{"formula": "ordered Mg0.75Zn0.25S", "sg": "Pmn21", "case": "temperature: 300", "xc": "Boltzmann equation in r2SCAN", "directionally averaged lattice contribution to the thermal conductivity at 300 K (DFT, r2SCAN) [W/m-K]": 13.85, "lattice thermal conductivity along the least conductive direction at 300 K (BTE, r2SCAN) [W/m-K]": 12.79, "highest-to-lowest directional ratio of lattice thermal conductivity κ_l at 300 K obtained by solving the BTE with r2SCAN force constants": 1.13, "average frequency-normalised phonon linewidth at 300 K (Boltzmann transport, r2SCAN) [%]": 0.80, "relative coherence contribution to the lattice thermal conductivity at 300 K (BTE, r2SCAN) [%]": 1.41}
{"formula": "CLu2N2O2", "sg": "P-3m1", "case": "temperature: 300", "xc": "Boltzmann equation in r2SCAN", "directionally averaged lattice contribution to the thermal conductivity at 300 K (DFT, r2SCAN) [W/m-K]": 7.08, "lattice thermal conductivity along the least conductive direction at 300 K (BTE, r2SCAN) [W/m-K]": 5.12, "highest-to-lowest directional ratio of lattice thermal conductivity κ_l at 300 K obtained by solving the BTE with r2SCAN force constants": 1.58, "average frequency-normalised phonon linewidth at 300 K (Boltzmann transport, r2SCAN) [%]": 2.19, "relative coherence contribution to the lattice thermal conductivity at 300 K (BTE, r2SCAN) [%]": 3.72}
{"formula": "AsBePSn", "sg": "I212121", "case": "temperature: 300", "xc": "Boltzmann equation in r2SCAN", "directionally averaged lattice contribution to the thermal conductivity at 300 K (DFT, r2SCAN) [W/m-K]": 24.65, "lattice thermal conductivity along the least conductive direction at 300 K (BTE, r2SCAN) [W/m-K]": 22.89, "highest-to-lowest directional ratio of lattice thermal conductivity κ_l at 300 K obtained by solving the BTE with r2SCAN force constants": 1.12, "average frequency-normalised phonon linewidth at 300 K (Boltzmann transport, r2SCAN) [%]": 0.37, "relative coherence contribution to the lattice thermal conductivity at 300 K (BTE, r2SCAN) [%]": 0.16}
{"formula": "AsPSiZn", "sg": "Cc", "case": "temperature: 300", "xc": "Boltzmann equation in r2SCAN", "directionally averaged lattice contribution to the thermal conductivity at 300 K (DFT, r2SCAN) [W/m-K]": 22.42, "lattice thermal conductivity along the least conductive direction at 300 K (BTE, r2SCAN) [W/m-K]": 20.96, "highest-to-lowest directional ratio of lattice thermal conductivity κ_l at 300 K obtained by solving the BTE with r2SCAN force constants": 1.16, "mode-averaged phonon linewidth normalized by frequency at 300 K with the r2SCAN meta-GGA [%]": 0.7, "relative coherence contribution to the lattice thermal conductivity at 300 K (BTE, r2SCAN) [%]": 0.29}
{"formula": "Hg2BeTe3", "sg": "Cc", "case": "temperature: 300", "xc": "Boltzmann equation in r2SCAN", "directionally averaged lattice contribution to the thermal conductivity at 300 K (DFT, r2SCAN) [W/m-K]": 0.753, "lattice thermal conductivity along the least conductive direction at 300 K (BTE, r2SCAN) [W/m-K]": 0.71, "highest-to-lowest directional ratio of lattice thermal conductivity κ_l at 300 K obtained by solving the BTE with r2SCAN force constants": 1.20, "average frequency-normalised phonon linewidth at 300 K (Boltzmann transport, r2SCAN) [%]": 4.78, "relative coherence contribution to the lattice thermal conductivity at 300 K (BTE, r2SCAN) [%]": 12.32}
{"formula": "Cd3BeTe4", "sg": "P-43m", "case": "temperature: 300", "xc": "Boltzmann equation in r2SCAN", "directionally averaged lattice contribution to the thermal conductivity at 300 K (DFT, r2SCAN) [W/m-K]": 4.69, "lattice thermal conductivity along the least conductive direction at 300 K (BTE, r2SCAN) [W/m-K]": 4.69, "highest-to-lowest directional ratio of lattice thermal conductivity κ_l at 300 K obtained by solving the BTE with r2SCAN force constants": 1.00, "average frequency-normalised phonon linewidth at 300 K (Boltzmann transport, r2SCAN) [%]": 1.18, "relative coherence contribution to the lattice thermal conductivity at 300 K (BTE, r2SCAN) [%]": 1.99}
{"formula": "AgAlCdTe3", "sg": "C2221", "case": "temperature: 300", "xc": "Boltzmann equation in r2SCAN", "directionally averaged lattice contribution to the thermal conductivity at 300 K (DFT, r2SCAN) [W/m-K]": 1.8, "lattice thermal conductivity along the least conductive direction at 300 K (BTE, r2SCAN) [W/m-K]": 1.55, "highest-to-lowest directional ratio of lattice thermal conductivity κ_l at 300 K obtained by solving the BTE with r2SCAN force constants": 1.36, "average frequency-normalised phonon linewidth at 300 K (Boltzmann transport, r2SCAN) [%]": 2.70, "relative coherence contribution to the lattice thermal conductivity at 300 K (BTE, r2SCAN) [%]": 5.27}
{"formula": "O6PbSrTe", "sg": "P312", "case": "temperature: 300", "xc": "Boltzmann equation in r2SCAN", "directionally averaged lattice contribution to the thermal conductivity at 300 K (DFT, r2SCAN) [W/m-K]": 5.23, "lattice thermal conductivity along the least conductive direction at 300 K (BTE, r2SCAN) [W/m-K]": 3.46, "highest-to-lowest directional ratio of lattice thermal conductivity κ_l at 300 K obtained by solving the BTE with r2SCAN force constants": 1.77, "average frequency-normalised phonon linewidth at 300 K (Boltzmann transport, r2SCAN) [%]": 1.60, "relative coherence contribution to the lattice thermal conductivity at 300 K (BTE, r2SCAN) [%]": 2.00}